Calculated properties

Calculations on FeRbS2 in Immm, No. 71 with r2SCAN+rVV10 and HSE06 (remark: has imaginary modes) yield a high-frequency dielectric constant ε∞ of 4.53, an ε_ionic of 3.43, a refraction index of 2.13, a birefringence δ of 0.523, a below-gap reflectance of 0.130 and an electronic polarisability of 13.4 Å³ per formula unit.
In experiments on Gd3Ga5O12 (Ia-3d), the refractive index is 1.97 (garnet, single crystal, at 589 nm). With HSE06, we obtain for Gd3Ga5O12 in Ia-3d a high-frequency dielectric constant ε∞ of 3.75, a refraction index of 1.94, a birefringence δ of 0.000, a below-gap reflectance of 0.102 and an electronic polarisability of 27.0 Å³ per formula unit.
Calculations on cesium magnesium iodide in P63/mmc, No. 194 with r2SCAN and r2SCAN+rVV10 yield a high-frequency dielectric constant ε∞ of 3.50, an ε_ionic of 4.75, a refraction index of 1.87, a birefringence δ of 0.011, a below-gap reflectance of 0.092 and an electronic polarisability of 21.7 Å³ per formula unit.
With r2SCAN+U and HSE06, we obtain for columbite-type nickel metavanadate a high-frequency dielectric constant ε∞ of 6.28, an ε_ionic of 18.1, a refraction index of 2.51, a birefringence δ of 0.180, a below-gap reflectance of 0.184 and an electronic polarisability of 13.5 Å³ per formula unit.
With r2SCAN and r2SCAN+rVV10, we obtain for Sc2TeS2 in Immm, No. 71 a high-frequency dielectric constant ε∞ of 8.85, an ε_ionic of 10.3, a refraction index of 2.97, a birefringence δ of 0.484, a below-gap reflectance of 0.247 and an electronic polarisability of 21.4 Å³ per formula unit.
With r2SCAN and HSE06, we obtain for Al3GdPb2O8 in Pn-3m, No. 224 a high-frequency dielectric constant ε∞ of 3.50, an ε_ionic of 12.3, a refraction index of 1.87, a birefringence δ of 0.000, a below-gap reflectance of 0.092 and an electronic polarisability of 23.1 Å³ per formula unit.
With r2SCAN and r2SCAN+rVV10, we obtain for Ga2TeSeS in Cc, No. 9 a high-frequency dielectric constant ε∞ of 6.92, an ε_ionic of 3.73, a refraction index of 2.63, a birefringence δ of 0.142, a below-gap reflectance of 0.202 and an electronic polarisability of 20.9 Å³ per formula unit.
With r2SCAN, we obtain for BaZn3ScGaO7 in P63mc a high-frequency dielectric constant ε∞ of 3.93, a refraction index of 1.98, a birefringence δ of 0.005, a below-gap reflectance of 0.109, an electronic polarisability of 19.8 Å³ per formula unit and a highest polar LO phonon frequency of 686 cm⁻¹.